First-principles data

## ZnBe3O4 (I-42m, tetragonal), lithium interstitial defect (Li_i)
r2SCAN results
remark: with one Be atom pushed out of its site, may include the filling of a band
binding energy for single-Li insertion: -3.33 eV
voltage for inserting one lithium atom: -3.33 V

## zinc blende InN
HSE06 results
computed Eg^dir: 0.47 eV
computed Eg^SOC: 0.47 eV
experimental value: band gap = 0.61 eV (zincblende, direct)

## MnAl5 (R-3c, rhombohedral)
r2SCAN results
magnetic moment: 0.0 μB per atom

## BaSc2O4 (C2/c)
r2SCAN results
computed energy band gap: 4.4 eV

## NbReSi (P-62m), (10-11) surface
r2SCAN results
work function Φ: 4.1 eV

## BaMn3O6 (C2/m, monoclinic)
r2SCAN results
bulk modulus K: 140 GPa

## (210)-oriented pyrite-type GeN2 surface (Pa-3, cubic)
r2SCAN+rVV10 results
E_surf: 2.9 J/m^2

## (211)-oriented NdPd3S4 surface (Pm-3n, cubic)
r2SCAN results
r2SCAN-calculated oxygen adsorption energy ΔE_O: 0.74 eV
*CO adsorption energy ΔE from r2SCAN: -1.47 eV
ΔE(O*) − ΔE(CO*) computed with r2SCAN: 2.206 eV

## ZrTi4TaN8 (Amm2, orthorhombic)
r2SCAN results
computed energy band gap: 0.0 eV

## ordered Mg0.8Zn0.2Se (Cmc21, orthorhombic)
HSE06 results
computed Eg^dir: 3.35 eV
computed Eg^SOC: 3.23 eV
mass per unit volume: 3.60 g/cm³
formation energy with respect to competing phases: 6 meV/atom

## Fe7Ti3O15 (Cc, monoclinic)
r2SCAN results
largest local moment: 3.71 μ_B
volume magnetization μ0M: 0.00 T
energy advantage of parallel spin alignment over the best alternative arrangement: -119 meV per magnetic atom

## LiIn (Fd-3m)
r2SCAN results
magnetic moment: 0.0 μB per atom